Calculated properties

an isolated pair of neutral Al and Pd atoms, lowest electronic state found, spin-unrestricted
functional: scalar-relativistic r2SCAN
mean-square total spin ⟨S²⟩ at a distance of 0.2 Å: 0.77
mean-square total spin ⟨S²⟩ at a distance of 0.25 Å: 0.77
mean-square total spin ⟨S²⟩ at a distance of 0.3 Å: 0.77
mean-square total spin ⟨S²⟩ at a distance of 0.35 Å: 3.77
mean-square total spin ⟨S²⟩ at a distance of 0.4 Å: 3.75
mean-square total spin ⟨S²⟩ at a distance of 0.45 Å: 3.75

pair of neutral Cl and Ca atoms in vacuum, lowest electronic state found, spin-unrestricted
functional: scalar-relativistic r2SCAN
mean-square total spin ⟨S²⟩ at a distance of 1.6 Å: 0.75
mean-square total spin ⟨S²⟩ at a distance of 1.8 Å: 0.75
mean-square total spin ⟨S²⟩ at a distance of 2 Å: 0.75

pair of neutral Si and Br atoms in vacuum, lowest electronic state found, spin-unrestricted
functional: scalar-relativistic r2SCAN
mean-square total spin ⟨S²⟩ at a distance of 1.8 Å: 0.76
mean-square total spin ⟨S²⟩ at a distance of 2 Å: 0.76

pair of neutral Ar and Lu atoms in vacuum, lowest electronic state found, spin-unrestricted
functional: scalar-relativistic r2SCAN
mean-square total spin ⟨S²⟩ at a distance of 1.3 Å: 0.76
mean-square total spin ⟨S²⟩ at a distance of 1.4 Å: 0.76
mean-square total spin ⟨S²⟩ at a distance of 1.5 Å: 0.76
mean-square total spin ⟨S²⟩ at a distance of 1.6 Å: 0.77
mean-square total spin ⟨S²⟩ at a distance of 1.8 Å: 0.79
mean-square total spin ⟨S²⟩ at a distance of 2 Å: 0.81

pair of neutral La and Ta atoms in vacuum, lowest electronic state found, spin-unrestricted
functional: scalar-relativistic r2SCAN
mean-square total spin ⟨S²⟩ at a distance of 1.5 Å: 1.01
mean-square total spin ⟨S²⟩ at a distance of 1.6 Å: 1.01
mean-square total spin ⟨S²⟩ at a distance of 1.8 Å: 1.01
mean-square total spin ⟨S²⟩ at a distance of 2 Å: 2.03
mean-square total spin ⟨S²⟩ at a distance of 2.2 Å: 2.05

pair of neutral N and O atoms in vacuum, lowest electronic state found, spin-unrestricted
functional: scalar-relativistic r2SCAN
mean-square total spin ⟨S²⟩ at a distance of 0.05 Å: 0.76
mean-square total spin ⟨S²⟩ at a distance of 0.07 Å: 0.76
mean-square total spin ⟨S²⟩ at a distance of 0.1 Å: 0.77
mean-square total spin ⟨S²⟩ at a distance of 0.125 Å: 0.77
mean-square total spin ⟨S²⟩ at a distance of 0.15 Å: 3.75
mean-square total spin ⟨S²⟩ at a distance of 0.2 Å: 3.75

pair of neutral Xe and La atoms in vacuum, lowest electronic state found, spin-unrestricted
functional: scalar-relativistic r2SCAN
mean-square total spin ⟨S²⟩ at a distance of 1.4 Å: 8.76
mean-square total spin ⟨S²⟩ at a distance of 1.5 Å: 8.76
mean-square total spin ⟨S²⟩ at a distance of 1.6 Å: 3.77
mean-square total spin ⟨S²⟩ at a distance of 1.8 Å: 0.76
mean-square total spin ⟨S²⟩ at a distance of 2 Å: 0.76
mean-square total spin ⟨S²⟩ at a distance of 2.2 Å: 0.77

pair of neutral Ca and Rb atoms in vacuum, lowest electronic state found, spin-unrestricted
functional: scalar-relativistic r2SCAN
mean-square total spin ⟨S²⟩ at a distance of 0.25 Å: 0.77
mean-square total spin ⟨S²⟩ at a distance of 0.3 Å: 0.79
mean-square total spin ⟨S²⟩ at a distance of 0.35 Å: 0.81
mean-square total spin ⟨S²⟩ at a distance of 0.4 Å: 0.75
mean-square total spin ⟨S²⟩ at a distance of 0.45 Å: 0.75
mean-square total spin ⟨S²⟩ at a distance of 0.5 Å: 0.75

pair of neutral Zn and Pb atoms in vacuum, lowest electronic state found, spin-unrestricted
functional: scalar-relativistic r2SCAN
mean-square total spin ⟨S²⟩ at a distance of 0.35 Å: 3.02
mean-square total spin ⟨S²⟩ at a distance of 0.4 Å: 2.36
mean-square total spin ⟨S²⟩ at a distance of 0.45 Å: 0.00
mean-square total spin ⟨S²⟩ at a distance of 0.5 Å: 0.00
mean-square total spin ⟨S²⟩ at a distance of 0.6 Å: 0.00
mean-square total spin ⟨S²⟩ at a distance of 0.7 Å: 0.00

pair of neutral Mg and Sn atoms in vacuum, lowest electronic state found, spin-unrestricted
functional: scalar-relativistic r2SCAN
mean-square total spin ⟨S²⟩ at a distance of 1.8 Å: 2.08
mean-square total spin ⟨S²⟩ at a distance of 2 Å: 2.11
mean-square total spin ⟨S²⟩ at a distance of 2.2 Å: 2.12
mean-square total spin ⟨S²⟩ at a distance of 2.4 Å: 2.13

pair of neutral Si and Kr atoms in vacuum, lowest electronic state found, spin-unrestricted
functional: scalar-relativistic r2SCAN
mean-square total spin ⟨S²⟩ at a distance of 0.5 Å: 6.01
mean-square total spin ⟨S²⟩ at a distance of 0.6 Å: 6.00
mean-square total spin ⟨S²⟩ at a distance of 0.7 Å: 1.00
mean-square total spin ⟨S²⟩ at a distance of 0.8 Å: 2.06
mean-square total spin ⟨S²⟩ at a distance of 0.9 Å: 2.01
mean-square total spin ⟨S²⟩ at a distance of 1 Å: 2.01

pair of neutral Mo and Ta atoms in vacuum, lowest electronic state found, spin-unrestricted
functional: scalar-relativistic r2SCAN
mean-square total spin ⟨S²⟩ at a distance of 1.4 Å: 0.75
mean-square total spin ⟨S²⟩ at a distance of 1.5 Å: 0.75
mean-square total spin ⟨S²⟩ at a distance of 1.6 Å: 0.76
mean-square total spin ⟨S²⟩ at a distance of 1.8 Å: 0.78
mean-square total spin ⟨S²⟩ at a distance of 2 Å: 1.39

pair of neutral Tc and Ta atoms in vacuum, lowest electronic state found, spin-unrestricted
functional: scalar-relativistic r2SCAN
mean-square total spin ⟨S²⟩ at a distance of 1.4 Å: 0.35
mean-square total spin ⟨S²⟩ at a distance of 1.5 Å: 0.17
mean-square total spin ⟨S²⟩ at a distance of 1.6 Å: 0.00
mean-square total spin ⟨S²⟩ at a distance of 1.8 Å: 0.00
mean-square total spin ⟨S²⟩ at a distance of 2 Å: 0.78

pair of neutral Br and Ba atoms in vacuum, lowest electronic state found, spin-unrestricted
functional: scalar-relativistic r2SCAN
mean-square total spin ⟨S²⟩ at a distance of 0.3 Å: 0.76
mean-square total spin ⟨S²⟩ at a distance of 0.35 Å: 0.75
mean-square total spin ⟨S²⟩ at a distance of 0.4 Å: 0.76
mean-square total spin ⟨S²⟩ at a distance of 0.45 Å: 0.75
mean-square total spin ⟨S²⟩ at a distance of 0.5 Å: 0.75
mean-square total spin ⟨S²⟩ at a distance of 0.6 Å: 8.76

pair of neutral Kr and Ba atoms in vacuum, lowest electronic state found, spin-unrestricted
functional: scalar-relativistic r2SCAN
mean-square total spin ⟨S²⟩ at a distance of 3.75 Å: 0.00
mean-square total spin ⟨S²⟩ at a distance of 4 Å: 0.03

pair of neutral Hf and W atoms in vacuum, lowest electronic state found, spin-unrestricted
functional: scalar-relativistic r2SCAN
mean-square total spin ⟨S²⟩ at a distance of 0.9 Å: 0.00
mean-square total spin ⟨S²⟩ at a distance of 1 Å: 0.00
mean-square total spin ⟨S²⟩ at a distance of 1.1 Å: 0.00
mean-square total spin ⟨S²⟩ at a distance of 1.2 Å: 0.00
mean-square total spin ⟨S²⟩ at a distance of 1.3 Å: 0.00
mean-square total spin ⟨S²⟩ at a distance of 1.4 Å: 0.00

an isolated pair of neutral Ag and Te atoms, lowest electronic state found, spin-unrestricted
functional: scalar-relativistic r2SCAN
mean-square total spin ⟨S²⟩ at a distance of 0.8 Å: 0.76
mean-square total spin ⟨S²⟩ at a distance of 0.9 Å: 0.75
mean-square total spin ⟨S²⟩ at a distance of 1 Å: 0.75
mean-square total spin ⟨S²⟩ at a distance of 1.1 Å: 0.76
mean-square total spin ⟨S²⟩ at a distance of 1.2 Å: 0.76
mean-square total spin ⟨S²⟩ at a distance of 1.3 Å: 0.76

pair of neutral Cr and Ba atoms in vacuum, lowest electronic state found, spin-unrestricted
functional: scalar-relativistic r2SCAN
mean-square total spin ⟨S²⟩ at a distance of 2.2 Å: 6.54
mean-square total spin ⟨S²⟩ at a distance of 2.4 Å: 6.79
mean-square total spin ⟨S²⟩ at a distance of 2.6 Å: 6.98
mean-square total spin ⟨S²⟩ at a distance of 2.8 Å: 12.04

pair of neutral H and Cd atoms in vacuum, lowest electronic state found, spin-unrestricted
functional: scalar-relativistic r2SCAN
mean-square total spin ⟨S²⟩ at a distance of 0.25 Å: 0.76
mean-square total spin ⟨S²⟩ at a distance of 0.3 Å: 0.76
mean-square total spin ⟨S²⟩ at a distance of 0.35 Å: 0.76
mean-square total spin ⟨S²⟩ at a distance of 0.4 Å: 0.76
mean-square total spin ⟨S²⟩ at a distance of 0.45 Å: 0.76
mean-square total spin ⟨S²⟩ at a distance of 0.5 Å: 0.76

pair of neutral Zn and Ga atoms in vacuum, lowest electronic state found, spin-unrestricted
functional: scalar-relativistic r2SCAN
mean-square total spin ⟨S²⟩ at a distance of 2 Å: 0.76
mean-square total spin ⟨S²⟩ at a distance of 2.2 Å: 0.76
mean-square total spin ⟨S²⟩ at a distance of 2.4 Å: 0.76

pair of neutral Ca and Lu atoms in vacuum, lowest electronic state found, spin-unrestricted
functional: scalar-relativistic r2SCAN
mean-square total spin ⟨S²⟩ at a distance of 0.7 Å: 3.76
mean-square total spin ⟨S²⟩ at a distance of 0.8 Å: 0.76
mean-square total spin ⟨S²⟩ at a distance of 0.9 Å: 0.76
mean-square total spin ⟨S²⟩ at a distance of 1 Å: 0.75
mean-square total spin ⟨S²⟩ at a distance of 1.1 Å: 0.75
mean-square total spin ⟨S²⟩ at a distance of 1.2 Å: 3.76

Se + Se system (two neutral atoms in free space), lowest electronic state found, spin-unrestricted
functional: scalar-relativistic r2SCAN
mean-square total spin ⟨S²⟩ at a distance of 1.2 Å: 2.01
mean-square total spin ⟨S²⟩ at a distance of 1.3 Å: 2.01
mean-square total spin ⟨S²⟩ at a distance of 1.4 Å: 2.01
mean-square total spin ⟨S²⟩ at a distance of 1.5 Å: 2.01
mean-square total spin ⟨S²⟩ at a distance of 1.6 Å: 2.01
mean-square total spin ⟨S²⟩ at a distance of 1.8 Å: 2.01

pair of neutral H and Rb atoms in vacuum, lowest electronic state found, spin-unrestricted
functional: scalar-relativistic r2SCAN
mean-square total spin ⟨S²⟩ at a distance of 0.25 Å: 0.00
mean-square total spin ⟨S²⟩ at a distance of 0.3 Å: 0.00
mean-square total spin ⟨S²⟩ at a distance of 0.35 Å: 0.00
mean-square total spin ⟨S²⟩ at a distance of 0.4 Å: 0.00
mean-square total spin ⟨S²⟩ at a distance of 0.45 Å: 0.00
mean-square total spin ⟨S²⟩ at a distance of 0.5 Å: 0.00

pair of neutral C and Zr atoms in vacuum, lowest electronic state found, spin-unrestricted
functional: scalar-relativistic r2SCAN
mean-square total spin ⟨S²⟩ at a distance of 0.4 Å: 2.05
mean-square total spin ⟨S²⟩ at a distance of 0.45 Å: 2.01
mean-square total spin ⟨S²⟩ at a distance of 0.5 Å: 1.00
mean-square total spin ⟨S²⟩ at a distance of 0.6 Å: 1.00
mean-square total spin ⟨S²⟩ at a distance of 0.7 Å: 2.00
mean-square total spin ⟨S²⟩ at a distance of 0.8 Å: 2.00

an isolated pair of neutral Hf and Re atoms, lowest electronic state found, spin-unrestricted
functional: scalar-relativistic r2SCAN
mean-square total spin ⟨S²⟩ at a distance of 1 Å: 0.75
mean-square total spin ⟨S²⟩ at a distance of 1.1 Å: 0.75
mean-square total spin ⟨S²⟩ at a distance of 1.2 Å: 0.75
mean-square total spin ⟨S²⟩ at a distance of 1.3 Å: 0.75
mean-square total spin ⟨S²⟩ at a distance of 1.4 Å: 0.75
mean-square total spin ⟨S²⟩ at a distance of 1.5 Å: 0.75

an isolated pair of neutral He and Cu atoms, lowest electronic state found, spin-unrestricted
functional: scalar-relativistic r2SCAN
mean-square total spin ⟨S²⟩ at a distance of 1.2 Å: 0.75
mean-square total spin ⟨S²⟩ at a distance of 1.3 Å: 0.75
mean-square total spin ⟨S²⟩ at a distance of 1.4 Å: 0.75
mean-square total spin ⟨S²⟩ at a distance of 1.5 Å: 0.75
mean-square total spin ⟨S²⟩ at a distance of 1.6 Å: 0.75
mean-square total spin ⟨S²⟩ at a distance of 1.8 Å: 0.75

pair of neutral Mo and Pt atoms in vacuum, lowest electronic state found, spin-unrestricted
functional: scalar-relativistic r2SCAN
mean-square total spin ⟨S²⟩ at a distance of 0.35 Å: 2.00
mean-square total spin ⟨S²⟩ at a distance of 0.4 Å: 2.02
mean-square total spin ⟨S²⟩ at a distance of 0.45 Å: 2.02
mean-square total spin ⟨S²⟩ at a distance of 0.5 Å: 6.00
mean-square total spin ⟨S²⟩ at a distance of 0.6 Å: 6.01
mean-square total spin ⟨S²⟩ at a distance of 0.7 Å: 6.06

pair of neutral Ge and Zr atoms in vacuum, lowest electronic state found, spin-unrestricted
functional: scalar-relativistic r2SCAN
mean-square total spin ⟨S²⟩ at a distance of 2.2 Å: 0.76

an isolated pair of neutral As and In atoms, lowest electronic state found, spin-unrestricted
functional: scalar-relativistic r2SCAN
mean-square total spin ⟨S²⟩ at a distance of 0.3 Å: 0.00
mean-square total spin ⟨S²⟩ at a distance of 0.35 Å: 2.00
mean-square total spin ⟨S²⟩ at a distance of 0.4 Å: 1.00
mean-square total spin ⟨S²⟩ at a distance of 0.45 Å: 2.01
mean-square total spin ⟨S²⟩ at a distance of 0.5 Å: 2.01
mean-square total spin ⟨S²⟩ at a distance of 0.6 Å: 2.00

an isolated pair of neutral Cl and Sc atoms, lowest electronic state found, spin-unrestricted
functional: scalar-relativistic r2SCAN
mean-square total spin ⟨S²⟩ at a distance of 1.6 Å: 0.00
mean-square total spin ⟨S²⟩ at a distance of 1.8 Å: 0.00
mean-square total spin ⟨S²⟩ at a distance of 2 Å: 2.00

pair of neutral Zn and Cd atoms in vacuum, lowest electronic state found, spin-unrestricted
functional: scalar-relativistic r2SCAN
remark: the basis may hold a barely bound electron too tightly
mean-square total spin ⟨S²⟩ at a distance of 0.3 Å: 0.00

an isolated pair of neutral Cr and Pt atoms, lowest electronic state found, spin-unrestricted
functional: scalar-relativistic r2SCAN
mean-square total spin ⟨S²⟩ at a distance of 1.3 Å: 2.00
mean-square total spin ⟨S²⟩ at a distance of 1.4 Å: 2.01
mean-square total spin ⟨S²⟩ at a distance of 1.5 Å: 6.03
mean-square total spin ⟨S²⟩ at a distance of 1.6 Å: 6.04
mean-square total spin ⟨S²⟩ at a distance of 1.8 Å: 6.07
mean-square total spin ⟨S²⟩ at a distance of 2 Å: 6.16